Simulation summary

Calculations on (Li, Sc)-codoped w-ZnO with Li on 16.7% and Sc on 16.7% of cation sites (unstressed single-domain crystal, disorder represented by a single Zn₃₂Li₈Sc₈O₄₈ quasirandom cell) with LDA (remark: not checked against measurements) yield a piezoelectric stress constant e33 of 2.27 C/m2, a piezoelectric stress constant e31 of -0.61 C/m2, a piezoelectric stress constant e15 of -0.43 C/m2 and an e31,f of -2.28 C/m2. With r²SCAN+rVV10, we obtain for Hf₀.₅Zr₀.₅O₂:Si (Pca2₁, Si on 6.25% of cation sites) ((111) film, -2% biaxial strain, Hf₁₅Zr₁₅Si₂O₆₄ SQS cell, single domain, axis 1 = long axis, axis 3 ∥ P (fluorite reference)) (remark: not checked against measurements) a piezoelectric stress constant e33 of -2.41 C/m2, a piezoelectric stress constant e31 of -1.94 C/m2, a piezoelectric stress constant e32 of -2.08 C/m2, a piezoelectric stress constant e15 of -0.34 C/m2 and a piezoelectric stress constant e24 of 0.97 C/m2. With HSE, we obtain for vacancy-compensated Ca-doped Pca2₁ ZrO₂, Ca on 6.25% of cation sites and vacancies on 3.12% of O sites (no applied stress, random alloy modelled by one Zr₃₀Ca₂O₆₂ SQS, single-domain, axis convention: 1 the longest axis, 3 parallel to P on the fluorite-referenced branch) (remark: not checked against measurements; the polar phase is strongly distorted) a piezoelectric stress constant e33 of 0.19 C/m2, a piezoelectric stress constant e31 of 0.91 C/m2, a piezoelectric stress constant e32 of -1.17 C/m2, a piezoelectric stress constant e15 of 0.14 C/m2 and a piezoelectric stress constant e24 of 0.83 C/m2. With r²SCAN+rVV10, we obtain for Ba- and Ta-codoped o-Hf₀.₅Zr₀.₅O₂ (Pca2₁), Ba at 6.25% and Ta at 12.5% of the cation sublattice (no applied stress, random alloy modelled by one Hf₁₃Zr₁₃Ta₄Ba₂O₆₄ SQS, single-domain, axis convention: 1 the longest axis, 3 parallel to P on the fluorite-referenced branch) (remark: not checked against measurements) a piezoelectric stress constant e33 of -1.49 C/m2, a piezoelectric stress constant e31 of -2.18 C/m2, a piezoelectric stress constant e32 of -2.12 C/m2, a piezoelectric stress constant e15 of -0.32 C/m2 and a piezoelectric stress constant e24 of 0.59 C/m2. With r²SCAN+rVV10, we obtain for La- and Ta-codoped o-ZrO₂ (Pca2₁), La at 6.25% and Ta at 6.25% of the cation sublattice ((001) film, -2% biaxial strain, Zr₂₈La₂Ta₂O₆₄ SQS cell, single domain, axis 1 = long axis, axis 3 ∥ P (fluorite reference)) (remark: not checked against measurements) a piezoelectric stress constant e33 of -1.29 C/m2, a piezoelectric stress constant e31 of -0.98 C/m2, a piezoelectric stress constant e32 of -1.81 C/m2, a piezoelectric stress constant e15 of -0.04 C/m2 and a piezoelectric stress constant e24 of 0.97 C/m2. Calculations on w-AlN:Sc with Sc at 20.8% of cation sites (unstressed single-domain crystal, disorder represented by a single Al₃₈Sc₁₀N₄₈ quasirandom cell) with r²SCAN+rVV10 yield a piezoelectric stress constant e33 of 2.06 C/m2, a piezoelectric stress constant e31 of -0.70 C/m2, a piezoelectric stress constant e15 of -0.29 C/m2 and an e31,f of -1.66 C/m2. Calculations on vacancy-compensated Ni-doped Pca2₁ ZrO₂, Ni on 3.12% of cation sites and vacancies on 1.56% of O sites (no applied stress, random alloy modelled by one Zr₃₁NiO₆₃ SQS, single-domain, axis convention: 1 the longest axis, 3 parallel to P on the fluorite-referenced branch) with r²SCAN+rVV10 (remark: not checked against measurements) yield a piezoelectric stress constant e33 of -1.47 C/m2, a piezoelectric stress constant e31 of -1.47 C/m2, a piezoelectric stress constant e32 of -1.76 C/m2, a piezoelectric stress constant e15 of -0.23 C/m2 and a piezoelectric stress constant e24 of 0.70 C/m2. Calculations on wurtzite GaN with Mg on 16.7% of the cation sites and Hf on 16.7% of the cation sites ((0001) film at -2% biaxial strain, one quasi-random Ga32Mg8Hf8N48 cell, single domain) with r²SCAN+rVV10 (remark: not checked against measurements) yield a piezoelectric stress constant e33 of 1.08 C/m2, a piezoelectric stress constant e31 of -0.63 C/m2, a piezoelectric stress constant e15 of -0.41 C/m2 and an e31,f of -1.05 C/m2. With HSE, we obtain for (Ca, Zr)-codoped w-Al₀.₇₅Sc₀.₂₅N with Ca on 4.17% and Zr on 4.17% of cation sites (unstressed single-domain crystal, disorder represented by a single Al₃₂Sc₁₂Zr₂Ca₂N₄₈ quasirandom cell) (remark: not checked against measurements) a piezoelectric stress constant e33 of 2.32 C/m2, a piezoelectric stress constant e31 of -0.70 C/m2, a piezoelectric stress constant e15 of -0.30 C/m2 and an e31,f of -2.04 C/m2. Calculations on w-Al₀.₇₅Sc₀.₂₅N:Ga with Ga at 16.7% of cation sites (unstressed single-domain crystal, disorder represented by a single Al₂₈Sc₁₂Ga₈N₄₈ quasirandom cell) with r²SCAN (remark: not checked against measurements) yield a piezoelectric stress constant e33 of 1.94 C/m2, a piezoelectric stress constant e31 of -0.64 C/m2, a piezoelectric stress constant e15 of -0.26 C/m2 and an e31,f of -1.56 C/m2. Calculations on (Li, B)-codoped w-ZnO with Li on 8.33% and B on 8.33% of cation sites (unstressed single-domain crystal, disorder represented by a single Zn₄₀Li₄B₄O₄₈ quasirandom cell) with LDA (remark: not checked against measurements) yield a piezoelectric stress constant e33 of 1.45 C/m2, a piezoelectric stress constant e31 of -0.42 C/m2, a piezoelectric stress constant e15 of -0.44 C/m2 and an e31,f of -1.08 C/m2. With LDA, we obtain for (Mg, Sn)-codoped w-AlN with Mg on 8.33% and Sn on 8.33% of cation sites (unstressed single-domain crystal, disorder represented by a single Al₄₀Mg₄Sn₄N₄₈ quasirandom cell) (remark: not checked against measurements) a piezoelectric stress constant e33 of 1.76 C/m2, a piezoelectric stress constant e31 of -0.70 C/m2, a piezoelectric stress constant e15 of -0.40 C/m2 and an e31,f of -1.30 C/m2.